| formula | symmetry | theory | average distance between K and its 11 nearest neighbours [Å] |
|---|---|---|---|
| K6InAs3 | P21/m | DFT (PBE) | 3.728 |